First-principles data

compound	symmetry	theory	formation energy [eV per atom]
SrCaRh4Sn4	Cmmm	rev-vdW-DF2	-0.33
Nb2Mo2Se5Te3	P3m1	rVV10	-0.50